First-principles data

## beta1-NiZn
PBE results
computed band gap: 0.00 eV

## Li7N2Cl (space group R3m)
HSE06 results
computed band gap: 2.68 eV

## Li4SiSe4 (space group I-42m)
HSE06 results
computed band gap: 3.90 eV

## Tl7O2F3 (space group R3m)
HSE06+D3 results
computed band gap: 0.06 eV

## CaB2O4 (space group P21/c)
an optimally tuned hybrid results
computed band gap: 10.21 eV

## Cu2N2ICl (space group Pmn21)
r2SCAN results
computed band gap: 1.88 eV

## Li3PO2F4 (space group P-421m)
HSE06 results
computed band gap: 7.99 eV

## scheelite-type rubidium periodate
PBE0 results
computed band gap: 5.48 eV

## Tl2Ag2GeTe4 (space group Fmm2)
HSE06 results
computed band gap: 0.71 eV

## Be4Si2O7(OH)2 (space group Cmc21)
r2SCAN+rVV10 results
computed band gap: 6.66 eV

## SnPSeS2 (space group Pc)
HSE06 results
computed band gap: 2.39 eV

## Sr2BN2H (space group R-3m)
HSE06 results
computed band gap: 4.05 eV